1. CuZn in C2/m: r²SCAN R(450 nm) 50 %, R(550 nm) 67 %, R(633 nm) 85 %, R(650 nm) 86 %
2. La₃Rh₂Pd₂Ge₄ in Immm: r²SCAN R(450 nm) 41 %, R(550 nm) 40 %, R(633 nm) 44 %, R(650 nm) 46 %